{"formula": "gamma-silicon nitride", "sg": "Fd-3m, no. 227", "xc": "r2SCAN", "energy relative to the P63/m phase [meV atom⁻¹]": 161.0}
{"formula": "cubic SrTiO3", "sg": "Pm-3m", "case": "+3% biaxial strain in the (001) plane", "xc": "PBEsol", "theoretical smallest direct gap [eV]": 2.041, "experimental value": "unstrained SrTiO3 (cubic perovskite, Pm-3m): smallest direct gap 3.75 eV (Γ-Γ)"}
{"formula": "molybdenum tin sulfide (MoSn2S6)", "sg": "C2/m, no. 12", "xc": "r²SCAN+rVV10", "net magnetic moment μ [μB per atom]": 0.2}
{"formula": "Li-Ca-Ga compound LiCaGa", "sg": "P-6m2, no. 187", "xc": "AM05", "cell volume per atom [Å³/atom]": 23}